crystal, symmetry, system, functional, remark, result
"initially bare bixbyite In2O3(111), after replacing 6.8 O per nm² by S", -, 1.78 nm² cell, RPBE//r2SCAN+rVV10, -, "modification-induced vacuum level shift, measured against the potential deep inside the slab 1.05 eV"
BaPtSn3, I4mm, r2SCAN structure, LAK, -, "resistivity–mean free path product for transport along a, constant-λ approximation 19.6 ×10⁻¹⁶ Ω m²; ρ₀λ product along c (constant mean free path approximation) 26.0 ×10⁻¹⁶ Ω m²; ρλ product (constant mean free path, from the direction-averaged conductivity) 21.4 ×10⁻¹⁶ Ω m²"
perovskite phase of SrHfO₃, -, "epitaxial (001) film, in-plane biaxial strain of 0%, orthorhombic Pnma, pseudocubic cell with a ≤ b", PBEsol on r2SCAN+rVV10 geometries, this method missed its lab check, high-frequency dielectric constant along a 4.44; relative permittivity at optical frequencies for E ∥ b 4.42; ε^∞_cc 4.44
bare Ir(111) surface, -, "surface Ir atom (bonded to 9 Ir, and to N of the adsorbate; 0.1 Å above the adsorbate-free surface's top heavy atom; one of 3 alike) beside reacted Sn(NMe2)4 (split into C6H18N3Sn (on Ir) and C2H6N (on Ir)), adsorbate coverage of 0.98 per nm²", r2SCAN+rVV10, other products may be lower, shortest Ir-Ir bond distance 2.65 Å; largest bonded Ir–Ir distance 2.88 Å; Ir(surface)-N(adsorbate) bond distance 2.19 Å